DFT results

| formula | space group | system | theory | remark | result |
|---|---|---|---|---|---|
| Ge4Se2SnTe3 | R3m, rhombohedral | (11-20) slab, 6.2 Å film | HSE12 | doubtful: the cell's symmetry or starting geometry may have kept it from a lower structure | electron affinity 4.1 eV |
| K3WS4 | I-43m | (001) surface, 19.0 Å film | r2SCAN+SOC | doubtful: it includes the strain energy of another functional's geometry | surface energy 0.3 J/m² |
| ClI2Li3 | Imm2, orthorhombic | - | PET-OMat-S (machine-learned potential) | - | shear modulus (Hill average) 6.74 GPa; Young's modulus (Hill average) 17.82 GPa; Poisson's ratio (Hill average) 0.323; longitudinal speed of sound in a polycrystal 2.934 km/s; transverse speed of sound in a polycrystal 1.502 km/s; elastic Debye temperature 163.5 K |
| B5P2AsSb2 | R3m | - | HSE06 hybrid DFT | - | calculated band gap 1.0 eV |
| CuGeSr | P63/mmc, hexagonal | neutral antisite Ge on the Cu sublattice (Ge_Cu), 24-atom cell | r2SCAN+SOC | - | density of states within about 0.4 eV of the Fermi level 0.397 states/eV per atom |
| Rh5NiIn6 | P2/m | - | PET-OMat-S (machine-learned potential) | - | energy of formation -0.3 eV per atom |
| CdI2O2Pb2 | C2/m, monoclinic | - | HISS | - | calculated smallest direct gap 3.593 eV; hole mass (harmonic mean over directions) 1.000 m_e |
| AuNaSe2 | P21/c, monoclinic | - | r2SCAN meta-GGA | - | energy of formation -0.6 eV per atom |
| Co2Fe3Mn2Ni3 | Pm, monoclinic | - | DFT (PBEsol) | - | lattice constant a 6.025 Å; lattice constant b 2.447 Å; lattice constant c 7.394 Å |
| As6In8PSb | Pmm2, orthorhombic | neutral In-site vacancy (V_In) (next to 2 As, 1 P and 1 Sb), 32-atom cell, from the pure elements | PET-MAD-S 1.6+D3(BJ) (machine-learned potential) | - | defect formation energy 2.8 eV |
| Ni2Se3 | R-3c | (10-11) surface, 10.0 Å film | DFT-LDA | - | calculated band gap 0.0 eV |
| Ag2Al6Ga | C2/m, monoclinic | neutral C interstitial (C_i), 27-atom cell | r2SCAN meta-GGA | - | largest shift of a host atom 0.259 Å |
| BaLaTe2 | R-3m, rhombohedral | - | DFT (PBEsol) | - | lowest optical phonon at the zone centre (negative if imaginary) 86.13 cm⁻¹ |
| O7SrV3 | Pmmn, orthorhombic | - | DD-r2SCANH | - | calculated widest gap near the Fermi level 4.453 eV; calculated gap between filled and empty levels 4.453 eV; largest spin moment on one atom 1.041 μB |
| B2 IrYb | - | (110) slab, 13.9 Å film | HSEsol | doubtful: it includes the strain energy of another functional's geometry | surface energy 1.4 J/m² |
| Bi3InS6 | Cm | I substituting for S (site 3 of 6), 1 in 18 | r2SCAN+D3(BJ) | - | lattice constant a 6.877 Å; lattice constant b 3.995 Å; lattice constant c 19.18 Å; mean distance from the doped site to its 3 nearest neighbours 3.213 Å; change in volume per atom 4.005 % |